Calculated properties

Pd$_3$Sn [#59] was studied in PBEsol (remark: without LO-TO splitting), where its top optical phonon equals 211 cm⁻¹.
ZnWN$_2$ [#186] was studied in r2SCAN, where its energy of formation equals -0.4 eV per atom.
Within MACE-MPA-0 (machine-learned potential), SrMgAsBr [#129] is found to have an energy of formation of -1.3 eV per atom.
Within PET-MAD-S 1.6 (machine-learned potential), HfPtGe [#186] is found to have a bulk modulus of 153 GPa.
Within r2SCAN, HfTi$_2$ZrN$_4$ [#156] is found to have a density of 8.178 g/cm³, a mean distance to the nearest neighbour of 2.193 Å, a lattice constant a of 3.055 Å, a lattice constant c of 10.59 Å and a mean distance from the Zr site to its 6 nearest neighbours of 2.254 Å.
Within LDA, kesterite-type Cu$_2$ZnGeTe$_4$ (+1% biaxial strain in the (110) plane) (remark: without LO-TO splitting) is found to have a top optical phonon of 211 cm⁻¹.
Sr2CoZnO2Se2 [P3m1] was studied in PBEsol+SOC (remark: not the ground state), where its net moment equals 0.4 μB per atom.
SnSiGe$_5$C [#8] was studied in r2SCAN, where its highest zone-centre vibration of the computed cell equals 631.7 cm⁻¹ and its energy of mixing from SnSi6C and SnGe6C in the Cm structure equals 14.65 meV/atom.
Zr$_3$Te$_2$Se [#155] was studied in SevenNet-0 (machine-learned potential), where its volume equals 23 Å³ per atom.
Within PBEsol, RbCdSbF$_6$ [#149] is found to have a volume of 20 Å³ per atom.
Ti5Ru [Cmmm] (+2% uniaxial strain along [100]) was studied in PBEsol, where its lowest optical phonon at the zone centre (negative if imaginary) equals 109.6 cm⁻¹.
Within r2SCAN, VCu$_3$ [#221] is found to have a density of states within about 0.2 eV of the Fermi level of 0.538 states/eV per atom, a mean Fermi velocity of 3.837 10⁵ m/s, a spin polarisation near the Fermi level of -8.25 %, a largest spin moment on one atom of 2.378 μB, a Drude plasma energy (mean over directions) of 4.676 eV and a resistivity times mean free path, ρλ (mean over directions) of 10.85 10⁻¹⁶ Ω m².
Within PBEsol+DMFT, FeRhCoSi [#216] (+1% uniaxial strain along [001]) is found to have a largest lasting moment of a d shell in the paramagnet of 2.685 μB and a largest instantaneous moment of a d shell of 2.850 μB.
Within BLYP, ScTaO4 [C2/m] is found to have a hole mass (harmonic mean over directions) of 7.023 m_e.
Within LDA, Ca3In2O6 [I4/mmm] is found to have a mean electron mass of 0.30 electron masses.
Within r2SCAN, RbBrF$_2$ [#194] (+1.5% shear strain between [0001] and [1-100]) is found to have a mean electronic relative permittivity of 2.111 and a long-wavelength refractive index (mean over directions) of 1.453.